First-principles data

amine-functionalized monoclinic HfO<sub>2</sub>(001) bearing 3.8 bridging NH<sub>2</sub> and 3.8 bridging OH groups per square nanometer, HfCl4 adsorbed, A = 1.06 nm² per cell by rev-vdW-DF2//r2SCAN+rVV10 (remark: not checked against measurements; the slab has a lower form) => E<sub>ads</sub> of the molecule (negative = bound) -1.95 eV
Ru(0001) with O adatoms occupying 25% of the hcp hollow sites in a (2×2) array, methoxo(methyl)bis(methylcyclopentadienyl)hafnium adsorbed, A = 1.01 nm² per cell by optB88-vdW//r2SCAN+rVV10 (remark: not checked against measurements; crowded by its periodic images) => E<sub>ads</sub> of the molecule (negative = bound) -1.52 eV
bare Cu(111), bis(hexafluoroacetylacetonato)copper adsorbed on a full inhibitor layer of aniline (bound by aniline → C6H6N* + ½ H2; 5.4 per nm²), 1.48 nm² cell by r2SCAN+rVV10 (remark: not checked against measurements; crowded by its periodic images) => E<sub>ads</sub> of the molecule (negative = bound) -1.04 eV
amorphous SiO2 with 4.1 OH per nm², dicarbonyl(cyclopentadienyl)cobalt adsorbed on a full inhibitor layer of bis(dimethylamino)dimethylsilane (bound by SiMe2(NMe2)2 + H* → SiC4H12N* + C2H7N; 2.1 per nm²), less one molecule per cell,, 1.45 nm² cell by optB88-vdW//r2SCAN+rVV10 (remark: not checked against measurements; one patch of a glass that a learned potential made; the reference layer relaxed to a lower form; the slab has a lower form) => E<sub>ads</sub> of the molecule (negative = bound) -0.87 eV
bare TiN(100), tris(methylcyclopentadienyl)yttrium adsorbed, 1.16 nm² cell by optB88-vdW//r2SCAN+rVV10 (remark: not checked against measurements) => E<sub>ads</sub> of the molecule (negative = bound) -1.16 eV
a-Al<sub>2</sub>O<sub>3</sub> (7.2 OH/nm²), diethylzinc adsorbed on a full inhibitor layer of (dimethylamino)trimethylsilane (bound by SiMe3(NMe2) + H* → SiC3H9* + C2H7N; 2.7 per nm²), A = 1.11 nm² per cell by ωB97M-V//r2SCAN+rVV10 (remark: not checked against measurements; one patch of a glass that a learned potential made; the slab has a lower form) => E<sub>ads</sub> of the molecule (negative = bound) -0.81 eV
bare W(110), WF6 adsorbed on a full inhibitor layer of aniline (bound by aniline → C6H6N* + ½ H2; 2.7 per nm²), less one molecule per cell,, 1.48 nm² cell by rev-vdW-DF2//r2SCAN+rVV10 (remark: not checked against measurements) => E<sub>ads</sub> of the molecule (negative = bound) -2.88 eV